{"formula": "tetragonal Sr2Au3ZnSb4", "sg": "P-4m2", "xc": "r2SCAN+rVV10", "ρ × λ (worst axis) [×10⁻¹⁶ Ω m²]": 225}
{"formula": "tetragonal BaAuSn2Ge", "sg": "I4mm", "xc": "r2SCAN", "ρ × λ (worst axis) [×10⁻¹⁶ Ω m²]": 89.4}
{"formula": "tetragonal HfV4Mn5", "sg": "P4/mmm", "xc": "r2SCAN", "ρ × λ (worst axis) [×10⁻¹⁶ Ω m²]": 38.2, "transport spin polarization [%]": 51}
{"formula": "hexagonal Y2Si", "sg": "P-62m", "xc": "r2SCAN", "ρ × λ (worst axis) [×10⁻¹⁶ Ω m²]": 91.3, "transport spin polarization [%]": 66}
{"formula": "tetragonal Pd7AgP2", "sg": "I4/mmm", "xc": "r2SCAN", "ρ × λ (worst axis) [×10⁻¹⁶ Ω m²]": 15.5}
{"formula": "tetragonal SrMgPt2Ga", "sg": "I-4m2", "xc": "r2SCAN", "ρ × λ (worst axis) [×10⁻¹⁶ Ω m²]": 15.1}
{"formula": "tetragonal YScNi2", "sg": "P4/mmm", "xc": "r2SCAN", "ρ × λ (worst axis) [×10⁻¹⁶ Ω m²]": 8.74}
{"formula": "CaAu6Zn", "sg": "P4/mmm", "xc": "r2SCAN", "ρ × λ (worst axis) [×10⁻¹⁶ Ω m²]": 18.3}